First-principles data

When Bi2GeS (I-42d) (in the unit cell of Tl2GeS) is calculated with DFT (r2SCAN), the electronic DOS in a window of about ±0.2 eV centered on the Fermi energy is 0.470 states/eV per atom.

When YTiO (P4/nmm) is calculated with DFT-LDA, the electronic DOS in a window of about ±0.2 eV centered on the Fermi energy is 0.957 states/eV per atom.

We ran AM05 on LiAgCu (P3m1) (in the unit cell of PdAgCu) and found that its electronic DOS in a window of about ±0.2 eV centered on the Fermi energy is 0.293 states/eV per atom and its mean carrier speed at the Fermi energy is 10.12 10⁵ m/s.

When VRu2Zn (P4/mmm) (-0.5% uniaxial strain along [110]) is calculated with DFT (PBEsol), the electronic DOS in a window of about ±0.2 eV centered on the Fermi energy is 0.681 states/eV per atom, the mean carrier speed at the Fermi energy is 3.529 10⁵ m/s, the E(ε) − E(0) is 0.283 meV atom⁻¹ and the uniaxial stress (+ tensile, − compressive) is -1.454 GPa.

We ran DFT (PBEsol) on Ba2CuAuO4 (P4/mmm) ((100)-plane biaxial strain: -3%) and found that its electronic DOS in a window of about ±0.2 eV centered on the Fermi energy is 0.668 states/eV per atom, its spin polarization near the Fermi level is -18.25 %, its largest atomic spin magnetic moment is 0.108 μB, its E(ε) − E(0) is 14.15 meV atom⁻¹ and its ⟨σ∥⟩ (tension positive) is -4.701 GPa.

When CsCl-type RhMn (in the unit cell of RhGa) is calculated with DFT (PBEsol), the electronic DOS in a window of about ±0.2 eV centered on the Fermi energy is 0.770 states/eV per atom, the mean carrier speed at the Fermi energy is 4.094 10⁵ m/s, the spin polarization near the Fermi level is 77.28 % and the largest atomic spin magnetic moment is 3.442 μB. In the lab, unstrained RhMn (tetragonal CuAu (L1_0) type, P4/mmm) shows an ordered moment of 2.3 μB (for Mn, 77 K, neutron diffraction).

We ran DFT (r2SCAN) on Ni2Al3 (P63/mmc) (on the lattice of Ni2Si3) and found that its electronic DOS in a window of about ±0.2 eV centered on the Fermi energy is 0.469 states/eV per atom.

When Ti4V2C3 (P31m) is calculated with HISS, the electronic DOS in a window of about ±0.2 eV centered on the Fermi energy is 0.735 states/eV per atom.

When LaZn3Al (I4mm) is calculated with DFT-LDA, the electronic DOS in a window of about ±0.2 eV centered on the Fermi energy is 0.454 states/eV per atom.

When TaMo2SiC4 (P3m1) is calculated with r2SCAN+SOC, the electronic DOS in a window of about ±0.2 eV centered on the Fermi energy is 0.248 states/eV per atom.

We ran DFT-LDA on InGa2NAs2 (Imm2) and found that its electronic DOS in a window of about ±0.2 eV centered on the Fermi energy is 0.088 states/eV per atom.

We ran mBEEF on WV3N4 (Pmm2) and found that its electronic DOS in a window of about ±0.2 eV centered on the Fermi energy is 0.315 states/eV per atom.

When BaLaNi2Ru2Ge4 (C222) is calculated with optB88-vdW, the electronic DOS in a window of about ±0.2 eV centered on the Fermi energy is 0.621 states/eV per atom.

We ran hybrid DFT (HSE06) on Au3BiS4 (I-42m) and found that its electronic DOS in a window of about ±0.2 eV centered on the Fermi energy is 0.422 states/eV per atom.

We ran WC on ScHfS (P4/nmm) and found that its electronic DOS in a window of about ±0.2 eV centered on the Fermi energy is 0.743 states/eV per atom.

When B11 TiAg (P4/nmm) is calculated with SCAN, the electronic DOS in a window of about ±0.2 eV centered on the Fermi energy is 0.388 states/eV per atom and the mean carrier speed at the Fermi energy is 4.705 10⁵ m/s.

We ran DFT-LDA on Pd3In2 (I4/mmm) (in the unit cell of Pd3Al2) and found that its electronic DOS in a window of about ±0.2 eV centered on the Fermi energy is 0.321 states/eV per atom.

When ScZr4NbSi4 (P4/m) is calculated with DFT (PBEsol), the electronic DOS in a window of about ±0.2 eV centered on the Fermi energy is 0.774 states/eV per atom, the Voigt–Reuss–Hill shear modulus is 94.13 GPa, the polycrystalline Young's modulus (Hill) is 231.7 GPa, the elastic stiffness c11 is 274.3 GPa, the elastic stiffness c12 is 80.24 GPa and the elastic stiffness c13 is 93.66 GPa.

We ran WC on LaYGa2Si2 (P-3m1) (in the unit cell of LaYGa2Al2) and found that its electronic DOS in a window of about ±0.2 eV centered on the Fermi energy is 0.341 states/eV per atom.

We ran DFT (r2SCAN) on Ta6Cd3Ag (Amm2) and found that its electronic DOS in a window of about ±0.2 eV centered on the Fermi energy is 0.461 states/eV per atom.

We ran DFT-LDA on BaInPdCd (R3m) and found that its electronic DOS in a window of about ±0.2 eV centered on the Fermi energy is 0.618 states/eV per atom and its mean carrier speed at the Fermi energy is 4.416 10⁵ m/s.

We ran hybrid DFT (HSE06) on Ti3Co2Ga3 (P-62m) and found that its electronic DOS in a window of about ±0.2 eV centered on the Fermi energy is 0.190 states/eV per atom, its Voigt–Reuss–Hill shear modulus is 94.42 GPa, its polycrystalline Young's modulus (Hill) is 236.0 GPa, its elastic stiffness c11 is 273.8 GPa, its elastic stiffness c12 is 117.4 GPa and its elastic stiffness c13 is 87.18 GPa.

We ran DFT (r2SCAN) on Ag2Al5 (C2/m) (in the unit cell of Co2Al5) and found that its electronic DOS in a window of about ±0.2 eV centered on the Fermi energy is 0.291 states/eV per atom.

We ran DFT (PBEsol) on Ti2Al5 (C2/m) and found that its electronic DOS in a window of about ±0.2 eV centered on the Fermi energy is 0.627 states/eV per atom.